polar o-phase (Pca21) HfO2 containing uncompensated O vacancies at a site concentration of 3.12% ((001) film, biaxial strain of -2%, Hf32O62 cell, uniform switching in which the structure passes through the tetragonal phase) was studied in HSE06 on r2SCAN+rVV10 geometries, where its calculated band gap (at the transition state) equals 2.28 eV.
Within HSE06, t-phase Hf0.25Zr0.75O2 (P42/nmc) with 6.25% Gd (cation-site basis) and 1.56% compensating O vacancies (O-site basis) (zero pressure, one Zr23Hf7Gd2O63 SQS) (remark: not checked against measurements; 4f levels left out) is found to have a calculated band gap (counting any defect levels) of 5.74 eV.